DFT results

zircon thorium orthogermanate
functional: Boltzmann equation in r2SCAN
r2SCAN BTE coherent share of κ_lat at 600 K: 8 %
orientationally averaged κ_lat at 600 K from r2SCAN: 5.5 W m⁻¹ K⁻¹
κ_L anisotropy (max/min) at 600 K from the r²SCAN phonon BTE: 1.14
lowest directional κ_L at 600 K (r2SCAN, phonon BTE): 5.24 W m⁻¹ K⁻¹
r2SCAN BTE mode-averaged phonon linewidth normalized by frequency at 600 K: 2.9 %

geikielite (magnesium titanium trioxide)
functional: r²SCAN
r2SCAN BTE coherent share of κ_lat at 600 K: 16 %
κ_L anisotropy (max/min) at 600 K from the r²SCAN phonon BTE: 1.11
lowest directional κ_L at 600 K (r2SCAN, phonon BTE): 5.49 W m⁻¹ K⁻¹
r2SCAN BTE mode-averaged phonon linewidth normalized by frequency at 600 K: 4.2 %
κ_L along the highest-κ direction at 600 K (r2SCAN, BTE): 6.08 W m⁻¹ K⁻¹
κ-weighted median phonon MFP (r2SCAN, BTE, 600 K): 16.8 nm